Formula & System & Theory & Remark & Result \\
\hline
AlN(0001) with 0.75 ML NH$_{2}$ + 0.25 ML NH$_{3}$ on the surface Al atoms & (2,4-dimethylpentadienyl)(ethylcyclopentadienyl)ruthenium adsorbed, supercell area of 1.00 nm² & r²SCAN+rVV10 & crowded by its periodic images; the polar slab has an unscreened field & shortest distance from the molecule's H to the surface's N 2.44 Å; net Bader charge on the adsorbed molecule -0.01 e \\
a-Si$_{2}$N$_{2}$O surface with 1.7 NH$_{2}$ nm⁻², 3.4 OH nm⁻² and 3.4 NH nm⁻² & butanethiol adsorbed, supercell area of 1.18 nm² & r²SCAN+rVV10 & one patch of a glass that a learned potential made; the slab has a lower form & shortest distance from the molecule's H to the surface's N 2.04 Å; shortest distance from the molecule's S to the surface's H 2.65 Å; net Bader charge on the adsorbed molecule -0.01 e \\
bare Cu(111) slab & H2 adsorbed on a full inhibitor layer of pyrrole (bound by pyrrole → C4H4N* + ½ H2; 4.0 per nm²), supercell area of 1.48 nm² & r²SCAN+rVV10 & - & shortest distance from the molecule's H to the surface's N 2.85 Å; net Bader charge on the adsorbed molecule 0.00 e \\
a-Si$_{3}$N$_{4}$ slab terminated by NH$_{2}$ (4.3 nm⁻²) and NH (4.3 nm⁻²) & tris(acetylacetonato)ruthenium adsorbed on a full inhibitor layer of acetic acid (bound by AcOH + NH2* → C2H3O2* + NH3; 4.3 per nm²), less one molecule per cell,, supercell area of 1.16 nm² & r²SCAN+rVV10 & one patch of a glass that a learned potential made; the slab has a lower form & shortest distance from the molecule's H to the surface's N 2.36 Å; height of the precursor Ru atom above the topmost heavy atom of the undisturbed layer 2.1 Å; net Bader charge on the adsorbed molecule 0.00 e \\